- reaction MoCp(CO)2(NO)* → MoCp(CO)2* + NO* on Mo(110) precovered with 1.1 (Cp) per nm², slab area 1.75 × 10⁻¹⁴ cm² per cell: rev-vdW-DF2 (remark: this method missed its lab check on clean surfaces' barriers; only an estimate, as no saddle converged) ETS − E(gas-phase reactant) -5.67 eV
- the reaction Ru(acac)3* → Ru(acac)2* + acac* on Ru(10-11), acac: acetylacetonate: optB88-vdW//rev-vdW-DF2 (remark: the same calculation in rev-vdW-DF2 missed its lab check) ETS − E(gas-phase reactant) -4.88 eV